Calculated properties

* H-terminated (110) face of diamond, neutral S atom on C's site, 1.07 nm² cell: HSE06-D3(BJ)//r2SCAN+rVV10 (remark: r2SCAN+rVV10 missed its lab check; a carrier lies partly on the slab's underside; includes a rearrangement of the surface; its electronic state is in doubt; the reference's carrier lies at the surface, so it depends on that one's depth) segregation energy from the fifth atomic layer to the top atomic layer, with that site's H gone to the gas as ½ H2 (negative if favourable) -6.26 eV